First-principles data

We ran rev-vdW-DF2//r2SCAN+rVV10 on the etch reaction ZnF2(s) + 2 Htfac(g) → Zn(tfac)2(g) + 2 HF(g) (tfac = trifluoroacetylacetonate) of solid ZnF2 (space group P42/mnm) (remark: only r2SCAN+rVV10 has a lab check's verdict) and found that its overall energy of reaction per atom etched is 1.32 eV. When the reaction Al* + 3 F* + 2 Htfac(g) → Al vacancy + AlF(tfac)2(g) + 2 HF(g) (tfac = trifluoroacetylacetonate) at a top Al atom (originally bonded to 6 F) on 6-fold site of α-AlF3(01-12) (1.92 nm² surface cell) is calculated with HSE06-D3(BJ)//r2SCAN+rVV10 (remark: r2SCAN+rVV10 missed its lab check on which materials etch), the overall energy of reaction per atom etched is 4.24 eV. When the etch reaction GaF3(s) + 2 iPrOH(g) → GaF(OiPr)2(g) + 2 HF(g) of solid GaF3 (space group R-3c) is calculated with rev-vdW-DF2//r2SCAN+rVV10 (remark: only r2SCAN+rVV10 has a lab check's verdict), the overall energy of reaction per atom etched is 2.54 eV.